DFT results

crystal; system; method; remark; upper bound on log10 k_HPL at 100 °C (k in cm³/molecule/s); upper bound on log10 k_HPL at 200 °C (k in cm³/molecule/s); upper bound on log10 k_HPL at 300 °C (k in cm³/molecule/s); upper bound on log10 k_HPL at 400 °C (k in cm³/molecule/s)
ligand-exchange pathway from TaH2F3 + BH3 to TaH3F2 + BH2F in the gas phase; -; collision-limit rate theory on ωB97M-V//ωB97X-D3(BJ); "not checked against measurements; no saddle was found, and the real rate may be far lower; the pair may be trapped as a complex"; -11.1; -10.5; -10.2; -9.9
the gas-phase oxidative addition Ru(chd)(CO)2 + GeH4 → RuH(GeH3)(chd)(CO)2; chd: 1,3-cyclohexadiene; collision theory for hard spheres 5 Å across; "not checked against measurements; no saddle was found, and the real rate may be far lower; may be far slower at low pressure"; -9.5; -9.5; -9.4; -9.4
gas-phase oxidative addition Ru(acac)2(CO) + SiH2Cl2 → RuH(SiHCl2)(acac)2(CO); acac: acetylacetonate; collision-limit rate theory on r2SCAN-D4//ωB97X-D3(BJ); "the same calculation in ωB97M-V missed its lab check on rates; no saddle was found, and the real rate may be far lower; may be far slower at low pressure; a second search found a slower path, over a saddle; the bond is only partly broken in the product"; -9.6; -9.5; -9.5; -9.5
gas-phase protolysis Rh(hfac)(CO)2 + HN(CH3)2 → Rh(N(CH3)2)(CO)2 + Hhfac; Hhfac: hexafluoroacetylacetone (enol), hfac: hexafluoroacetylacetonate; collision-limit rate theory on r2SCAN-D4//ωB97X-D3(BJ); "the same calculation in ωB97M-V missed its lab check on rates; no saddle was found, and the real rate may be far lower"; -27.0; -23.0; -20.3; -18.4